DFT results

formula; symmetry; system; theory; remark; result
GaN; P63mc; Ge on Ga's site at the threading edge (a-type) dislocation, Burgers vector 1/3⟨11-20⟩, line along [0001], glide plane (1-100), core structure: 5/7 ring, one defect per 10.4 Å of line; r²SCAN; -; "Ge nearest-neighbour distance at the dislocation core (q = +1) 1.85 Å; q_Löwdin(Ge) at the dislocation core, defect charge q = +1 0.87 e; lowest-energy site to core center distance (q = +1) 1.1 Å; excess Voronoi volume, in the undecorated dislocation core, of the lowest-energy site for defect charge +1 13.2 %"
cubic W (wolfram); Im-3m; W-site Ge impurity at the edge dislocation (b = 1/2⟨111⟩), b = 1/2⟨111⟩, line direction ⟨112⟩, slip plane (110), defect spacing of 7.7 Å along the line; GGA-PBEsol; -; "shortest interatomic distance to Ge in the bulk crystal 2.75 Å; q_Löwdin(Ge), bulk -0.43 e"
cubic Ta (elemental tantalum); Im-3m; Ta-site Ge impurity at the screw dislocation (b = 1/2⟨111⟩), dislocation with b = 1/2⟨111⟩ lying along ⟨111⟩, defect–image distance 8.5 Å along the line; GGA-PBEsol; -; "d_NN(Ge) at the dislocation core 2.73 Å; Löwdin charge on Ge at the dislocation core -0.44 e; distance of the lowest-energy site from the dislocation core centre 3.1 Å; percentage excess in Voronoi volume at its preferred site in the pristine core 0.6 %"
Ge_i in CDO (SiCOH), CH3/Si = 2/3; -; total cell charge +2, mean over cells of the lowest-energy site; r²SCAN; "this method missed its lab check; the glass is a bond-switching model"; minimum interatomic distance to Ge 2.10 Å
hexagonal Co (cobalt metal); P63/mmc; substitutional Ge on the Co site at a prismatic ⟨a⟩ edge dislocation, Burgers vector b = 1/3⟨11-20⟩, dislocation line ∥ [0001], glide plane (1-100), defect spacing along the line 8.2 Å; RPBE; -; "d_NN(Ge) at the dislocation core 2.33 Å; Löwdin charge on Ge at the dislocation core -0.83 e; Hirshfeld moment on the Ge atom at the dislocation core 0.10 Bohr magnetons; distance of the lowest-energy site from the dislocation core centre 2.1 Å; percentage excess in Voronoi volume at its preferred site in the pristine core 7.2 %"